WZ GaAs, gap: HSE06, wavelength: 589, thickness: 500 | r2SCAN with independent particles and HSE06's gap | polarization-dependent absorption edge shift 0.17 eV | α at λ = 589 nm 4.16 per μm | photovoltaic efficiency limit for an absorber thickness of 500 nm 29.3 % | ε_∞ (IPA) 10.26 [measured: GaAs (F-43m): electronic permittivity 10.9 (300 K)]
InBO3 [P6322] | HSE06 | calculated minimum vertical gap between the valence and conduction bands 5.14 eV | calculated band gap with SOC 4.25 eV | D_calc 5.43 g/cc | E_hull (compound itself excluded from the hull) 47 meV/atom [measured: InBO3 (calcite type, R-3c): band gap 5.3 eV (powder)]
LaY(BO3)2 [Pmc2_1, no. 26] | r²SCAN | average volume per atom 11.9 A^3/atom
Sc3ZrN [R-3m] | r²SCAN | bulk modulus B 89 GPa